Computed values

Q: What does HSE06 (partly with r²SCAN force constants) + T-matrix and Boltzmann transport give for the carbon monovacancy (V_C) in 4H-silicon carbide (4H polytype, C(h) site, q = +2, no phonon-carrier scattering, directionally averaged) (remark: the same calculation in r2SCAN missed its lab check on dopants that give free carriers; the defect's scattering is probably a little low; from a small supercell, whose images affect the defect strongly; a lower structure may have been missed; this charge state may not be the stable one)?
A: The lattice thermal conductivity (LTC) with 1 × 10^17 defects/cm^3 at T = 300 K is 469 W/m-K, the lattice thermal conductivity at 300 K for a defect concentration of 1 × 10¹⁸ cm⁻³ is 449 W/m-K, the lattice thermal conductivity (LTC) with 1 × 10^19 defects/cm^3 at T = 300 K is 355 W/m-K and the lattice thermal conductivity κ_L (300 K, 1e20 defects/cm³) is 190 W/m-K.